First-principles data

Ge₂N₂O(010) surface (space group #36), film thickness 5.8 Å | MACE-MPA-0 (machine-learned potential) | E_surf 1.41 J/m^2
ordered PbS₀.₅Se₀.₅(112̄0) surface (space group #156), film thickness 10.1 Å | DFT (PBEsol) | E_surf 0.16 J/m^2
MgLiSn (space group F-43m), (110) surface, 4.5 Å film | DFT (LDA) (remark: doubtful: it includes the strain energy of another functional's geometry) | E_surf 0.65 J/m^2
Sr₃As₄(010) surface (space group #43), film thickness 13.3 Å | PBE+D3 (remark: doubtful: it includes the strain energy of another functional's geometry) | E_surf 0.67 J/m^2
alpha-CV₂(010) surface, film thickness 11.4 Å | DFT (LDA) (remark: doubtful: it includes the strain energy of another functional's geometry) | E_surf 3.91 J/m^2
Zn₂HgTe₃(112̄0) surface (space group #156), film thickness 6.6 Å | DFT (LDA) (remark: doubtful: it includes the strain energy of another functional's geometry) | E_surf 0.34 J/m^2
AlGaIn₂O₆(112̄0) surface (space group #148), film thickness 7.9 Å | DFT (PBE) (remark: doubtful: it includes the strain energy of another functional's geometry) | E_surf 0.80 J/m^2
AlIn₄As₂Sb₃(010) surface (space group #8), film thickness 4.5 Å | DFT (PBEsol) | E_surf 0.42 J/m^2
α-titanium(0001) surface, film thickness 11.6 Å | MACE-MPA-0 (machine-learned potential) | E_surf 1.87 J/m^2 [experiment: Ti (P63/mmc): mean surface energy 1.7 J/m²]
ordered W₀.₅Mo₀.₅B₂(112̄0) surface (space group #160), film thickness 9.0 Å | DFT (PBE) (remark: doubtful: it includes the strain energy of another functional's geometry) | E_surf 3.05 J/m^2
ordered W₀.₆Mo₀.₄(001) surface (space group #12), film thickness 10.0 Å | DFT (PBEsol) | E_surf 3.63 J/m^2
Mo₃TiN₂(100) surface (space group #44), film thickness 4.2 Å | DFT (PBE) | E_surf 1.96 J/m^2
ordered Ga₀.₅Al₀.₅N(112̄0) surface (space group #160), film thickness 6.3 Å | DFT (LDA) (remark: doubtful: it includes the strain energy of another functional's geometry) | E_surf 2.39 J/m^2
MoZrN₂(112̄0) surface (space group #187), film thickness 4.4 Å | DFT (PBE) (remark: doubtful: it includes the strain energy of another functional's geometry) | E_surf 2.20 J/m^2
beta-Ga2O3 (space group C2/m), (001) surface, 11.3 Å film | DFT (PBEsol) | E_surf 1.22 J/m^2
NbTiO₄(100) surface (space group #119), film thickness 3.9 Å | WC (remark: doubtful: it includes the strain energy of another functional's geometry) | E_surf 0.63 J/m^2